Calculated properties

compound; space group; case; method; remark; result
Ga₂O₃ in the amorphous phase; -; "Ga atom (bonded to 4 O; 3.99 Å from the defect) at an O vacancy holding one H (charge +1; as H on metal; the missing O was bonded to 3 Ga; nearest metals Ga at 1.9 Å, Ga at 2.2 Å, Ga at 2.2 Å, Ga at 3.2 Å and Ga at 3.4 Å)"; LAK on r2SCAN geometries; "such values missed their lab check; a learned potential made the glass"; ⁷¹Ga C_Q 13.2 MHz
non-crystalline In–Ga–Zn oxide with [In]:[Ga]:[Zn] = 3:2:1; -; "O atom (bonded to 1 In and 2 Ga; 3.74 Å from the defect) at interstitial H (charge -1; as H on metal; nearest metals Zn at 1.7 Å, In at 2.0 Å, Ga at 3.0 Å, In at 3.3 Å and Zn at 3.4 Å)"; LAK on r2SCAN geometries; "such values missed their lab check; a learned potential made the glass; usually not the lowest form at this charge; includes a lasting rearrangement of the glass"; C_Q(¹⁷O) 3.82 MHz
H/Ge(001)-(2×1), H-covered everywhere but the reaction site; -; "reaction B(C2H5)2* → BH(C2H5)* + C2H4(g) (β-hydride elimination; the group's β H atom goes to the B atom that bore the alkyl) at the two atoms of one dimer (Ge-B(C2H5)2 and Ge-H), 2.56 nm² cell"; r2SCAN+rVV10; "not checked against measurements; a lower path may exist; no saddle was found"; activation energy Ea 1.72 eV
2-QL Al₂Se₃ film (α-In₂Se₃ prototype) with AcBbA–BcCaB stacking and a tetrahedral–tetrahedral interface; -; sites lettered from the bottom, anions in capitals; rev-vdW-DF2 with spin-orbit coupling; not checked against measurements; calculated band gap 1.47 eV
ordered Ga₀.₇₅Al₀.₂₅P; P4̄3m; oxygen at an interstitial site (Oᵢ), an ordered alloy; hybrid DFT (HSE06); "a charge may not be stable; a lower state may be missing; this method missed its lab check"; "(2-/0) defect level above the top of the valence band 2.12 eV; (2-/0) defect level below the bottom of the conduction band 0.16 eV"
amorphous In-Zn-O with In:Zn = 2:1; -; "In atom (bonded to 6 O; 3.50 Å from the defect) at an O vacancy holding two H (charge 0; as two H on metals; the missing O was bonded to 4 In; nearest metals In at 1.9 Å, In at 2.1 Å, In at 2.4 Å, In at 2.6 Å and In at 3.4 Å)"; DFT (r2SCAN); "not checked against measurements; a learned potential made the glass; with the core hole its sign may differ"; "ΔEB(In 1s, initial state) with respect to the pristine-film In average -0.02 eV; In 1s binding energy shift in the initial-state approximation, relative to the same atom without the defect -0.11 eV"
amorphous In-Ga-Zn oxide (In:Ga:Zn = 10:1:1); -; "In atom (with a share of the trapped electrons; neighbours O at 2.07, 2.13 and 2.13 Å; H at 2.34 Å; nearest metal In at 2.97 Å; 1.66 Å from the defect) at an O vacancy with one H 3.6 Å away (charge -1; as H on metal; the missing O was bonded to 3 In and 1 Zn; the metals nearest to the vacant site are In at 1.7 Å, In at 2.0 Å, In at 2.3 Å, In at 3.5 Å and In at 3.9 Å)"; DFT (r2SCAN); "a learned potential made the glass; it may ionize in a larger cell; metals trap two of the electrons, and in HSE06 such forms are almost never as stable as charge +1"; additional s electron count in the atom's sphere compared with its defect-free value 0.06
the gas-phase dissociative ionization e⁻ + FeCpEt(CO)2 → FeCpEt(CO)⁺ + CO + 2 e⁻; -; -; B2GP-PLYP-D3(BJ)//ωB97X-D3(BJ); "not checked against measurements; spin-contaminated"; 0 K thermochemical threshold energy 9.00 eV
diffusive transport of phosphorus along the Σ3[11̄0](111) symmetric tilt GB in copper (fcc); -; -; DFT-PBEsol; the same calculation in r2SCAN missed its lab check; "activation energy for diffusion along [11̄0] (including any defect formation energy) 1.61 eV; activation energy for diffusion along [112̄] (including any defect formation energy) 1.61 eV; activation energy difference relative to bulk diffusion, along the easiest direction -0.03 eV; activation energy in the easiest direction minus the bulk value, plus the segregation energy -0.06 eV"
the reaction SiFI* → SiI* + F* on Si/Ti-terminated Ti5Si3(0001); -; -; r2SCAN+rVV10//rev-vdW-DF2; "the same calculation in rev-vdW-DF2 missed its lab check; run without spin, with rev-vdW-DF2's change with spin added; the program warned about an electronic state; the barrier may be too low, as DFT didn't follow the whole path"; Ea from the adsorbed reactant 0.37 eV
CuAl₂; I4/mcm; randomly distributed substitutional Ir on Cu sites, 2.9 per 100 lattice sites, or 9% of the Cu sites, atoms at rest, averaged over directions; LDA + Kubo-Greenwood on PBEsol geometries; -; "residual resistivity ρ0 11.5 uOhm cm; specific residual resistivity of the defects ρ0/c 4.0 μΩ cm per % of sites"
the product complex of the gas-phase protolysis TaH3Br2 + H2 → TaH4Br + HBr; -; singlet; PW6B95-D3(BJ)//ωB97X-D3(BJ); not checked against measurements; relative enthalpy ΔH at 298 K (isolated reactants taken as zero) 157.7 kJ mol⁻¹